Computed values

Q: What does HSE06 give for the trigonal Ag-Cu compound Ag5Cu (11-20) surface [P-3m1, #164] (slab thickness = 8.5 Å) (remark: doubtful: it includes the strain energy of another functional's geometry)?
A: The surface formation energy is 0.9 J/m².

Q: What does TM give for a neutral Au vacancy in AuAgCu2 [P4/mmm] (32-atom cell, from the pure elements) (remark: doubtful: it includes the strain energy of another functional's geometry)?
A: The E_form is 2.0 eV.

Q: What does rev-vdW-DF2 give for the rhombohedral Ti-Mo compound TiMo4 (10-11) surface [R-3m, #166] (slab thickness = 11.0 Å) (remark: doubtful: it includes the strain energy of another functional's geometry)?
A: The surface formation energy is 3.5 J/m².

Q: What does PBEsol give for orthorhombic magnesium cobalt phosphide (MgCo2P2) [Fmmm, #69]?
A: The unit-cell edge length a is 5.274 Å, the b lattice parameter is 5.278 Å, the cell length c is 8.959 Å, the ρ is 5.436 g/cc, the ⟨dNN⟩ is 2.322 Å and the average distance between P and its 5 nearest neighbours is 2.189 Å.

Q: What does r2SCAN give for the neutral point defect v_{In} in a sheet of ordered In0.25Ga0.75Se (32-site supercell, all Δμ = 0 relative to the elemental phases)?
A: The E_form is 2.8 eV.

Task: estimate the r2SCAN+rVV10 result for the tetragonal Hf-Mn-Ir compound Hf3MnIr2 (110) surface [P4/mmm, #123] (slab thickness = 6.9 Å) (remark: doubtful: it includes the strain energy of another functional's geometry).
Answer: surface formation energy 2.1 J/m²

Q: What does optB88-vdW give for the neutral point defect B_{Al} in hexagonal magnesium aluminum boride (Mg3AlB8) [P6/mmm, #191] (48-site supercell, all Δμ = 0 relative to the elemental phases) (remark: doubtful: it includes the strain energy of another functional's geometry)?
A: The E_form is 2.9 eV.

Task: estimate the PBEsol result for the orthorhombic lithium zirconate (010) surface [Cmmm, #65] (slab thickness = 19.0 Å).
Answer: ionization energy 5.9 eV

Task: estimate the PBEsol result for Zn substituting for Cu (next to 4 Al and 10 Cu) in Ru2Cu7Al3 [P3m1] (3.57% Zn).
Answer: density of states N(E) averaged over approximately EF ± 0.4 eV 0.508 states/eV per atom

Q: What does TM give for a neutral Ba interstitial in BaCoSi [P4/nmm] (24-atom cell) (remark: doubtful)?
A: The net μ_spin per cell is 0.011 Bohr magnetons.

Q: What does HSE06 give for the neutral point defect v_{Cd} (site 4 of 6) in trigonal Cd6SeTe5 [P3m1, #156] (calculated in a cell of 36 atoms) (remark: doubtful: the moment doesn't fit the electron count, so bands are partly filled on this k-mesh)?
A: The calculated largest gap near EF is 0.817 eV, the calculated energy gap between occupied and unoccupied states is 0.000 eV, the net μ_spin per cell is 0.507 Bohr magnetons and the maximum site-projected spin moment is 0.116 Bohr magnetons.

Q: What does LDA give for a (11-20) film of Sc-In-Al compound ScInAl (about 14 Å thick, with magnesium in place of the outermost aluminum)?
A: The density of states N(E) averaged over approximately EF ± 0.2 eV is 0.620 states/eV per atom.

Task: estimate the r2SCAN result for monoclinic Sc-Pd-Au compound Sc2Pd3Au4 [C2/m, #12].
Answer: E_form -0.7 eV/atom

Q: What does HSE06 give for the point defect Si_{Ge} in monoclinic Sc3GeTe2 [C2/c, #15] (site fraction 1/6) (remark: doubtful: it includes the strain energy of another functional's geometry)?
A: The substitutional energy is 0.3 eV.

Task: estimate the r2SCAN result for a neutral Nb vacancy (site 2 of 2) in TiNb2WAl12 [Cmm2] (48-atom cell).
Answer: density of states N(E) averaged over approximately EF ± 0.4 eV 0.222 states/eV per atom

Task: estimate the r2SCAN result for the neutral point defect v_{Ca} in double perovskite InOsCa2O6 (calculated in a cell of 40 atoms) (remark: not the ground state).
Answer: average outward relaxation of the first-neighbor shell around the defect 0.137 Å and maximum change in position of a host atom 0.194 Å

Q: What does HSE06 give for the (10-10) surface plane of hexagonal zirconium palladium telluride (Zr6PdTe2) [P-62m, #189] (slab thickness = 6.7 Å) (remark: doubtful: it includes the strain energy of another functional's geometry)?
A: The surface formation energy is 1.4 J/m².

Q: What does r2SCAN give for rhombohedral Hf-W-Cr compound Hf2WCr3 [R-3m, #166]?
A: The density of states N(E) averaged over approximately EF ± 0.4 eV is 0.602 states/eV per atom.

Q: What does PET-OMat-S (machine-learned potential) give for cubic Co-Ni-Mn compound CoNi3Mn4 [Im-3m, #229]?
A: The transverse acoustic velocity vT in polycrystalline form is 2.920 km s⁻¹ and the elastic Debye temperature θD is 422.8 K.

Q: What does PBEsol give for the point defect Ag_{Ti} in γ-titanium aluminide [P4/mmm, #123] (site fraction 1/16)?
A: The density of states N(E) averaged over approximately EF ± 0.4 eV is 0.869 states/eV per atom.

Task: estimate the r2SCAN result for the point defect Fe_{Sn} in hexagonal Ti-Sn compound Ti2Sn [P63/mmc, #194] (site fraction 1/12).
Answer: density of states N(E) averaged over approximately EF ± 0.4 eV 0.923 states/eV per atom

Task: estimate the optB86b-vdW result for a sheet of VPtSe3Te [Pm] (1 layer) (remark: doubtful: it includes the strain energy of another functional's geometry).
Answer: E_form -0.4 eV/atom

Task: estimate the r2SCAN result for the (001) surface plane of orthorhombic hafnium platinum germanide (HfPtGe) [Pnma, #62] (slab thickness = 7.6 Å) (remark: doubtful).
Answer: WF 3.7 eV

Task: estimate the LDA result for orthorhombic Mg-Y-Ni compound Mg2YNi [Cmcm, #63].
Answer: density of states N(E) averaged over approximately EF ± 0.2 eV 0.634 states/eV per atom